amorphous In-Ga-Zn-O (In:Ga:Zn = 1:1:4), O atom (of a hydroxyl; neighbours Zn at 2.01 Å (which has 4 O), Zn at 2.02 Å (4 O), Zn at 2.17 Å (4 O); H at 0.974 Å; 0.97 Å from the defect) at an O vacancy holding two H (charge +2; as one H on metal and a hydroxyl; the missing O was bonded to 1 Ga and 2 Zn; nearest metals Ga at 1.8 Å, Zn at 1.9 Å, Zn at 2.9 Å, Ga at 3.3 Å and Zn at 3.4 Å) by DFT-r2SCAN (remark: such values missed their lab check; a learned potential made the glass) → ¹⁷O NMR quadrupolar coupling parameter C_Q -5.51 MHz, quadrupolar asymmetry parameter ηQ 0.24